Simulation summary

crystal & space group & system & method & remark & density of states within about 0.2 eV of the Fermi energy [states/eV per atom] \\
\hline
Ti₃MoN₂ & Imm2, #44 & (100) slab, 4.1 Å film & PBEsol & - & 0.794 \\
AgCuAl₃ & P3m1, #156 & (11-20) slab, 8.4 Å film & PBEsol & doubtful & 0.260 \\
RhO₂ (rhodium dioxide) & P4₂/mnm, #136 & - & PBE & - & 0.654 \\
1T-titanium ditelluride & P-3m1, #164 & nanosheet, 1 layer & vdW-DF-C09 & - & 0.479 \\